Calculated properties

compound, system, theory, remark, "d_min(C–Ru), adsorbate C to surface Ru [Å]", "d_min(O–Ru), adsorbate O to surface Ru [Å]", intramolecular C–H bond length of the adsorbed species [Å], intramolecular C–O bond length of the adsorbed species [Å]
HCO adsorbed on Ru(0001) precovered with 3.1 Me-amd per nm², "1.59 nm² cell, Me-amd: N,N'-dimethylacetamidinate", rev-vdW-DF2, an adsorbed state may be short-lived, 1.96, 2.19, 1.13, 1.28